Computed values

Within r2SCAN, Fe13Ga3 (space group Amm2, No. 38) (at 2.5 GPa) is found to have a d_max from Fe to its first coordination shell of 3.125 Å and a relative volume change of -1.517 %.
Fe2Pt3Ni2 (space group Cm) (-3% biaxial strain in the (010) plane) was studied in PBEsol, where its d_max from Fe to its first coordination shell equals 2.757 Å and its lattice strain perpendicular to the (010) planes equals 3.163 %.
Within PBEsol, Hf2FeCo6 (space group C2/m, No. 12) ((010) in-plane biaxial strain of +1%) is found to have a d_max from Fe to its first coordination shell of 2.459 Å and a lattice strain perpendicular to the (010) planes of -0.938 %.
Within r2SCAN, FeCoMn (space group Pnma, No. 62) is found to have a d_max from Fe to its first coordination shell of 2.459 Å.
Within PBEsol, Fe2CoB2 (space group Immm, No. 71) is found to have a d_max from Fe to its first coordination shell of 2.727 Å.
Within PBEsol, Fe3PtPd2Ni2 (space group Amm2) (-1% biaxial strain in the (010) plane) is found to have a d_max from Fe to its first coordination shell of 2.701 Å.
Within PBEsol, FeNi5 (space group Cmmm, No. 65) (+4.5% uniaxial strain parallel to [001]) is found to have a d_max from Fe to its first coordination shell of 2.502 Å and an average Poisson strain of -1.458 %.
Within r2SCAN, Ti4NbMo3Fe4 (space group P2/m, No. 10) (at 8 GPa) is found to have a d_max from Fe to its first coordination shell of 3.002 Å and a relative volume change of -3.550 %.
FeAuSb4 (space group P2/m, No. 10) ((001) in-plane biaxial strain of +1.5%) was studied in r2SCAN, where its d_max from Fe to its first coordination shell equals 2.583 Å and its lattice strain perpendicular to the (001) planes equals -0.699 %.
Within PBEsol, FeS2I (space group C2/m, No. 12) ((001) in-plane biaxial strain of +3%) is found to have a d_max from Fe to its first coordination shell of 2.294 Å and a lattice strain perpendicular to the (001) planes of -1.656 %.
Fe14CoCd (space group Cmmm) was studied in r2SCAN, where its d_max from Fe to its first coordination shell equals 3.069 Å.
Within PBEsol, Fe2Pd2Ni5 (space group C2/m, No. 12) ((010) in-plane biaxial strain of +1.5%) is found to have a d_max from Fe to its first coordination shell of 2.693 Å and a lattice strain perpendicular to the (010) planes of -1.979 %.